1. Si dangling bond (backed by two Ge and one O) with added Br near the interface of HfO2/SiO2 on Si0.75Ge0.25(001) strained to Si, depth 0.4 Å in Si<sub>0.75</sub>Ge<sub>0.25</sub>, interface 4 = lower (001) Si<sub>0.75</sub>Ge<sub>0.25</sub> face meeting SiO<sub>2</sub>: HISS (remark: one site in one model; the site was built around H, so may be tight; a lower structure may be missing; not checked against measurements) ΔE<sub>rxn</sub> for passivation at E<sub>F</sub> = (E<sub>C</sub> + E<sub>V</sub>)/2 of Si<sub>0.75</sub>Ge<sub>0.25</sub> (molecular Br<sub>2</sub> reservoir, negative = exothermic) -2.68 eV, passivation reaction energy (negative if exothermic) from HBr, releasing 1/2 H2 (Fermi level at mid-gap of Si0.75Ge0.25) -2.11 eV
2. Si dangling bond (backed by two N and one O) with added Br near the interface of SiO2 on Si3N4, d<sub>int</sub> = 0.7 Å (in a-Si<sub>3</sub>N<sub>4</sub>, from interface #2): DFT-HSE06 (remark: one site in one model; the site was built around H, so may be tight; a lower structure may be missing; not checked against measurements) DFT reaction energy of passivation against Br<sub>2</sub> molecules, E<sub>F</sub> at mid-gap in amorphous Si<sub>3</sub>N<sub>4</sub> (negative values exothermic) -2.03 eV, passivation reaction energy with HBr as source and 1/2 H<sub>2</sub> as by-product, E<sub>F</sub> at mid-gap of amorphous Si<sub>3</sub>N<sub>4</sub> (negative if exothermic) -1.48 eV